Simulation summary

With optPBE-vdW, we obtain for Si substituting for Ga in GaAlAs2 (space group P-3m1) (1 in 9) (remark: doubtful: it includes the strain energy of another functional's geometry) a substitutional energy of 0.52 eV.